formula; symmetry; functional; calculated smallest direct gap [eV]
orthorhombic As4WZn3; Pmn21; r2SCAN+rVV10; 0.50